Simulation summary

(110) AuCa$_2$Mg surface (P4/mmm), 5.1-Å-thick slab by DFT-HSE06 (remark: doubtful) => work function 2.7 eV